Mo₃₈Si₃₁W₁₈Ni₁₃ glass by r²SCAN (remark: a learned potential made the glass; not converged) → thermopower at 300 K -1.1 μV/K
31Al₂O₃–59.2SiO₂–9.9Y₂O₃ glass (mol%) by r²SCAN (remark: a learned potential made the glass) → formation energy -3.128 eV/atom
95.8SiO₂–4.2Y₂O₃ glass (mol%) by r²SCAN (remark: a learned potential made the glass) → static dielectric constant 4.569
C₅₈H₃₂B₁₀ glass (density 2.536 g/cm³) by r²SCAN+rVV10 (remark: a learned potential made the glass; the glass is under strong stress) → harmonic heat capacity (100 K) 0.104 J/(g K), harmonic heat capacity (150 K) 0.250 J/(g K), harmonic heat capacity (200 K) 0.429 J/(g K), harmonic heat capacity (250 K) 0.625 J/(g K), harmonic heat capacity (300 K) 0.826 J/(g K), harmonic heat capacity (400 K) 1.21 J/(g K)